Computed values

reaction Rh(Me-amd)(CO)2* → Rh(CH3NC(CH3)NCH2)(CO)2* + H* on Rh(111) precovered with 1.9 Me-amd per nm², 1.57 nm² cell, Me-amd: N,N'-dimethylacetamidinate | r2SCAN+rVV10//rev-vdW-DF2 (remark: the same calculation in rev-vdW-DF2 missed its lab check on clean surfaces' barriers; the slab's lower magnetic state isn't used; it binds differently on the clean surface) | TS energy shift, covered minus clean surface, gas-referenced: 0.24 eV
ZrSiO4 with an amorphous structure, one H2 molecule, guest in the most stable position of one cell, its centre 2.52 Å from the nearest atom of the empty glass, nearest guest–host pair H–O at 2.34 Å | r2SCAN on r2SCAN+rVV10 geometries (remark: not checked against measurements; a learned potential made the glass) | insertion energy (from the gas phase, negative when bound): 0.02 eV
hydroxylated monoclinic HfO2(-111), with 2.3 terminal OH, 2.3 bridging OH and 2.3 H2O per nm², reaction O-H* + AlMe3 → O-AlMe2* + CH4 (first ligand exchange), 1.31 nm² cell | r2SCAN+rVV10 | Bader charge of the reacting H atom at the transition state: 0.46 e | Bader charge of the reacting Al atom at the transition state: 2.44 e | Bader charge of the reacting C atom at the transition state: -0.67 e
molybdenum (Mo) [Im-3m], randomly placed Cu atoms on Mo sites, concentration of 12.0 per 100 host sites, no thermal vibrations, isotropic average | LDA + Kubo-Greenwood on PBEsol geometries | residual (zero-temperature) resistivity: 55.8 μΩ-cm | residual resistivity per unit defect concentration: 4.6 μΩ cm per % of sites
amorphous indium gallium oxide with an atomic In:Ga ratio of 2:1, O atom (bonded to 3 In; 3.77 Å from the defect) at an O vacancy (charge 0; the missing O was bonded to 3 In and 1 Ga; nearest metals In at 2.0 Å, In at 2.1 Å, In at 2.1 Å, Ga at 2.3 Å and Ga at 4.0 Å) | HSE06 on r2SCAN geometries (remark: such values missed their lab check; a learned potential made the glass; it may ionize in a larger cell) | electric quadrupole coupling constant C_Q of the O-17 nucleus: -5.84 MHz
encounter complex of IrH(PF3)3 and NH3 en route to the oxidative-addition product IrH2(NH2)(PF3)3 in the gas phase, spin singlet | ωB97X-D3(BJ) | S − ΣS(free reactants) at 298 K, 1 bar: -167.5 J/(mol K) | net charge of the first reactant fragment from Hirshfeld population analysis: -0.28 e
hexagonal La2O3 [P-3m1], C on O's site, net spin 1 μB at charge +5 and 0 μB at charge +4, in a metastable form at charge +5 | HISS (remark: it has rearranged away from the named sites; one charge is never the lowest (negative U); an unsure charge correction) | ΔQ (+5/+4): 3.49 amu^½ Å | maximum displacement of any atom between the q = +5 and q = +4 geometries: 0.20 Å
HfSiO4 [I41/amd], La on Hf's site, charge +1, spin 1, about C1 symmetry, nucleus: O with 1 Si at 1.60 Å, 1 Hf at 2.12 Å and 1 La at 2.44 Å, 2.41 Å from the atom with the most spin | r2SCAN on HSE06 geometries (remark: the defect's images may have set the spin's place; in a test radical the isotropic part was over 25% off the all-electron value) | ¹⁷O A_iso: -5.41 MHz | electron–nuclear dipolar coupling constant T for ¹⁷O (A∥ = A_iso + 2T): -9.39 MHz